{"compound": "TiSeTe", "space_group": "R3m", "system": "freestanding sheet, 2-layer", "method": "DFT (LDA)", "WF [eV]": 5.56}
{"compound": "AgCuSn", "system": "film with its surfaces parallel to the (001) planes, approx. thickness 13 Å, In instead of the outermost Sn", "method": "DFT (PBEsol)", "remark": "doubtful", "WF [eV]": 4.15}
{"compound": "Ta2NbSi6", "system": "(001) film, about 13 Å thick ({0001} on the underlying hexagonal axes), with W for the outermost Ta", "method": "DFT (PBE)", "WF [eV]": 4.52}
{"compound": "TiNbO4(100) surface", "space_group": "Cmmm", "system": "t_film = 13.2 Å", "method": "DFT (PBE)", "WF [eV]": 4.92}